## indium gallium aluminum oxide (InGaAl₂O₆) (R3)
HSE06 results
remark: doubtful: it includes the strain energy of another functional's geometry
excess enthalpy over a mechanical mixture of R32 InAlO₃ and R32 GaAlO₃: 4.421 meV/atom

## yttrium scandium nitride (YScN₂), thin film exposing the (110) face, thickness ≈ 10 Å, indexed as {100} in the underlying cubic cell
PBE results
cell parameter a: 4.722 Å
unit cell dimension b: 4.736 Å
average nearest-neighbour interatomic distance: 2.248 Å
vertical distance between the top and bottom atoms: 7.204 Å

## MnP-type palladium monogermanide (Pnma)
PBE results
enthalpy of formation: -0.5 eV atom⁻¹

## magnesium metastannate (R32)
r2SCAN+D3(BJ) results
cell volume per atom: 11 Å3/atom